| Formula | Symmetry | Theory | Wave-like tunneling fraction of the lattice thermal conductivity at 300 K from the Boltzmann transport equation with r2SCAN [%] | κ$_{L}$ anisotropy (max/min) at 300 K from the r²SCAN phonon BTE | Lowest directional κ$_{L}$ at 300 K (r2SCAN, phonon BTE) [W/mK] | Mean phonon Γ/ω at 300 K (r2SCAN BTE) [%] | Mean phonon thermal conductivity at 300 K calculated with the r2SCAN functional [W/mK] |
|---|---|---|---|---|---|---|---|
| orthorhombic zinc tantalum nitride (Zn$_{2}$TaN$_{3}$) | No. 36 | Boltzmann equation in r2SCAN | 0.81 | 1.17 | 21.45 | 0.82 | 22.8 |